Calculated properties

Formula, Case, Functional, Remark, Ground-state q_Bader(In) [e], Atoms-in-molecules (AIM) charge on In with the core vacancy present and its charge counted [e], "Screening electrons gained by the adsorbate with the core hole (Bader count, which overstates charge transfer)"
H-terminated Si(100)-(2×1) (one H per dimer atom), "In atom (in Cl3In; bonded to 3 Cl, and to Si of the surface) of reacted InCl3 (inserted into a surface Si-Si bond), at a coverage of 0.85/nm²", r2SCAN on r2SCAN+rVV10 geometries, other products may be lower, 1.17, 1.36, 0.52